{"compound": "MoSiC2", "space_group": "P3m1", "method": "MS1", "electronic density of states near the Fermi level (within about 0.2 eV) [states/eV per atom]": 0.414}